DFT results

| formula | symmetry | system | theory | ionization potential [eV] | experiment |
|---|---|---|---|---|---|
| (010) YAsS surface | Pnma | 7.5 Å slab | DFT-LDA | 5.02 | - |
| (101̄0) cesium hydride surface | P6₃/mmc | 7.4 Å slab | SCAN+rVV10 | 2.40 | - |
| (001) strontium zirconate surface | C2/c | 11.1 Å slab | rSCAN | 5.57 | - |
| GaAl2BP4 | P3m1 | (11-20) surface, 3.7 Å film | r²SCAN | 5.46 | - |
| 2H-cadmium iodide | - | two-dimensional structure, 3-layer-thick film | rev-vdW-DF2 | 6.42 | - |
| Ag6TeO6 | R-3 | (11-20) surface, 10.3 Å film | GGA-PBEsol | 5.14 | - |
| (001) BaMgS₂ surface | Pnma | 20.7 Å slab | r2SCAN+rVV10 | 5.95 | - |
| CsVSSe2 | P-1 | (010) surface, 6.6 Å film | r2SCAN+rVV10 | 4.25 | - |
| ScCuSe2 | - | (110) film, about 11 Å thick (on the ordered crystal's own axes), with S for the outermost Se | HSEsol | 5.73 | - |
| (112̄0) InAl₃As₃Sb surface | R3m | 10.4 Å slab | HSE | 5.39 | - |
| (110) Lu₂Zr₂O₇ surface | C2/m | 10.9 Å slab | HISS | 8.17 | - |
| (100) In₂GaPSb₂ surface | I4̄m2 | 4.4 Å slab | HISS | 5.27 | - |
| (101) Ca₄InSb surface | P4/mmm | 12.9 Å slab | r2SCAN+SOC | 2.43 | - |
| (010) CaSn₂S₅ surface | P1̄ | 12.8 Å slab | vdW-DF | 5.98 | - |
| (112̄0) BeCdZnTe₃ surface | P3m1 | 4.3 Å slab | GGA-PBEsol | 5.53 | - |
| molybdenum ditelluride | P6̄m2 | two-dimensional structure, 2-layer-thick film | HSE | 5.17 | MoTe2 (P63/mmc): ionisation energy 4.9 eV ((0001) face, photoemission) |